First-principles data

According to band alignment in G0W0 (on r²SCAN's bands), the (11-20) surface of Mg3MoO6 (space group R-3) (remark: edges about 0.5 eV higher on a face of like energy) has an ionisation energy by G0W0 of 7.79 eV and an electron affinity by G0W0 at the most stable face of 3.45 eV.
At the band alignment in G0W0 (on r²SCAN's bands) level, tetragonal LiZn2GaSe4(110) surface (space group #121) (remark: from the mean of two faces 0.5 eV apart) shows an ionisation energy by G0W0 of 7.10 eV and an electron affinity by G0W0 at the most stable face of 3.86 eV.
At the band alignment in G0W0 (on r²SCAN's bands) level, the (010) surface of GeTe2 (space group Fdd2) shows an ionisation energy by G0W0 of 6.02 eV, an electron affinity by G0W0 of 4.55 eV, a margin for making hydrogen at pH 7 by G0W0 of -0.53 eV, a margin for making oxygen at pH 7 by G0W0 of 0.77 eV and a limiting margin for splitting neutral water by G0W0 at the most stable face of -0.53 eV.
At the band alignment in G0W0 (on r²SCAN's bands) level, orthorhombic MgSnO3(001) surface (space group #63) (atoms: as cut) (remark: from the mean of two faces 1.9 eV apart) shows an ionisation energy by G0W0 of 7.22 eV and an electron affinity by G0W0 of 2.67 eV.
At the band alignment in G0W0 (on r²SCAN's bands) level, monoclinic Li2Pb5Cl12(001) surface (space group #12) (remark: about 0.3 eV more on a face of like energy) shows an ionisation energy by G0W0 of 7.89 eV and an electron affinity by G0W0 at the most stable face of 2.90 eV.
At the band alignment in G0W0 (on r²SCAN's bands) level, orthorhombic BaSm2Se4(100) surface (space group #62) (remark: 4f levels left out) shows an ionisation energy by G0W0 of 5.37 eV, an electron affinity by G0W0 of 2.67 eV, a margin for making hydrogen at pH 7 by G0W0 of 1.35 eV, a margin for making oxygen at pH 7 by G0W0 of 0.11 eV and a limiting margin for splitting neutral water by G0W0 at the most stable face of 0.11 eV.
At the band alignment in G0W0 (on r²SCAN's bands) level, trigonal CdRe2O8(0001) surface (space group #164) shows an ionisation energy by G0W0 of 10.66 eV and an electron affinity by G0W0 at the most stable face of 3.59 eV.
According to band alignment in G0W0 (on r²SCAN's bands), orthorhombic CdSiAsP(110) surface (space group #24) has an ionisation energy by G0W0 of 5.97 eV, an electron affinity by G0W0 of 4.02 eV, a margin for making hydrogen at pH 7 by G0W0 of 0.01 eV, a margin for making oxygen at pH 7 by G0W0 of 0.72 eV and a limiting margin for splitting neutral water by G0W0 at the most stable face of 0.01 eV.
According to band alignment in G0W0 (on r²SCAN's bands), tetragonal Ga2SiTe(110) surface (space group #122) has an ionisation energy by G0W0 of 5.52 eV and an electron affinity by G0W0 of 3.96 eV.
According to band alignment in G0W0 (on r²SCAN's bands), tetragonal BaMoO4(001) surface has an ionisation energy by G0W0 of 8.46 eV and an electron affinity by G0W0 at the most stable face of 1.88 eV.
According to band alignment in G0W0 (on r²SCAN's bands), the (110) surface of Cd2Sb3Br (space group C2/c) has an ionisation energy by G0W0 of 5.56 eV and an electron affinity by G0W0 at the most stable face of 4.12 eV.
According to band alignment in G0W0 (on r²SCAN's bands), the (11-20) surface of CdAlSbTe (space group R3m) has an ionisation energy by G0W0 of 5.91 eV and an electron affinity by G0W0 of 3.89 eV.
According to band alignment in G0W0 (on r²SCAN's bands), tetragonal Al2SiTe(112) surface (space group #115) (remark: about 0.4 eV more on a face of like energy) has an ionisation energy by G0W0 of 5.85 eV and an electron affinity by G0W0 at the most stable face of 4.69 eV.
At the band alignment in G0W0 (on r²SCAN's bands) level, rhombohedral CdAl4As4S(11-20) surface (space group #160) shows an ionisation energy by G0W0 of 6.35 eV and an electron affinity by G0W0 at the most stable face of 3.67 eV.
According to band alignment in G0W0 (on r²SCAN's bands), the (110) surface of Zn3BeSe4 (space group P-43m) has an ionisation energy by G0W0 of 6.97 eV, a margin for making hydrogen at pH 7 by G0W0 of 0.48 eV, a margin for making oxygen at pH 7 by G0W0 of 1.72 eV and a limiting margin for splitting neutral water by G0W0 at the most stable face of 0.48 eV.
According to band alignment in G0W0 (on r²SCAN's bands), monoclinic AgC3O3N2H3S(10-1) surface (space group #14) has an ionisation energy by G0W0 of 8.17 eV and an electron affinity by G0W0 at the most stable face of 2.09 eV.
According to band alignment in G0W0 (on r²SCAN's bands), cubic K2Pb2O3(310) surface (space group #199) (remark: from the mean of two faces 0.3 eV apart; about 1.1 eV more on a face of like energy) has an ionisation energy by G0W0 of 3.98 eV and an electron affinity by G0W0 at the most stable face of 1.07 eV.
At the band alignment in G0W0 (on r²SCAN's bands) level, orthorhombic LiAlSe2(010) surface (space group #33) shows an ionisation energy by G0W0 of 7.78 eV and an electron affinity by G0W0 at the most stable face of 2.72 eV.
According to band alignment in G0W0 (on r²SCAN's bands), the (110) surface of Ga2MoO6 (space group P42/mnm) has an ionisation energy by G0W0 of 8.59 eV and an electron affinity by G0W0 at the most stable face of 6.56 eV.
According to band alignment in G0W0 (on r²SCAN's bands), orthorhombic Ag2CdSiS4(010) surface (space group #31) has an ionisation energy by G0W0 of 6.53 eV, an electron affinity by G0W0 of 4.17 eV, a margin for making hydrogen at pH 7 by G0W0 of -0.14 eV, a margin for making oxygen at pH 7 by G0W0 of 1.28 eV and a limiting margin for splitting neutral water by G0W0 at the most stable face of -0.14 eV.
At the band alignment in G0W0 (on r²SCAN's bands) level, rhombohedral Al4C3(0001) surface shows an ionisation energy by G0W0 of 4.96 eV and an electron affinity by G0W0 of 2.58 eV.
According to band alignment in G0W0 (on r²SCAN's bands), tetragonal NaMgSb(001) surface (space group #129) has an ionisation energy by G0W0 of 3.91 eV and an electron affinity by G0W0 at the most stable face of 1.84 eV.
According to band alignment in G0W0 (on r²SCAN's bands), orthorhombic ZnAs(001) surface (remark: about 0.4 eV less on a face of like energy) has an ionisation energy by G0W0 of 5.16 eV and an electron affinity by G0W0 at the most stable face of 4.28 eV.
At the band alignment in G0W0 (on r²SCAN's bands) level, orthorhombic SrCaPb(100) surface (space group #62) (remark: about 0.8 eV more on a face of like energy) shows an ionisation energy by G0W0 of 2.73 eV, an electron affinity by G0W0 of 2.00 eV, a barrier for holes from silicon by G0W0 at the most stable face of -3.21 eV and a limiting barrier from silicon by G0W0 of -3.21 eV.